First-principles data

Bi2Te3 (R-3m)
functional: PBE+D3(BJ)
unit-cell parameter a: 4.379 Å
lattice parameter c: 30.18 Å
density ρ: 7.957 g cm⁻³
nearest-neighbor distance averaged over all atoms: 3.100 Å
mean interlayer d-spacing: 10.06 Å
experiment: a = 4.383, c = 30.487 Å (293 K, maximum-melting composition, slightly Bi-rich), density 7.74 g/cm³ (hexagonal, 298 K)